Computed values

Task: estimate the DFT-r2SCAN result for half-Heusler TmNiSb.
Answer: most intense Raman peak 182 cm^-1, area fraction of the most intense Raman line in per cent 88, absolute Raman scattering efficiency of the strongest line 10000 ×10⁻⁹ per cm per sr, Raman scattering efficiency integrated over the whole spectrum 12000 ×10⁻⁹ per cm per sr and mean ε∞ 16.52